First-principles data

We ran r2SCAN on dissolved Pt in W [Pm-3n] (remark: this method missed its lab check on differences between solutes) and found that its activation energy for vacancy-mediated diffusion at equilibrium, referenced to the most stable site is 6.99 eV. When dissolved Y in Os [P63/mmc] is calculated with PBEsol on r2SCAN geometries (remark: the same calculation in r2SCAN missed its lab check on differences between solutes), the activation energy for vacancy-mediated diffusion at equilibrium, referenced to the most stable site is 5.66 eV. When Mg impurity in hafnium [P6_3/mmc, No. 194] is calculated with optB86b-vdW on r2SCAN geometries (remark: the same calculation in r2SCAN missed its lab check on differences between solutes), the activation energy for vacancy-mediated diffusion at equilibrium, referenced to the most stable site is 3.20 eV.